- Fe2SnV [Fm-3m, no. 225]: r²SCAN+D3 formation energy per atom 0.01 eV atom⁻¹
- Li2In2GeSe6 [Cc]: r²SCAN+D3 formation energy per atom -0.84 eV atom⁻¹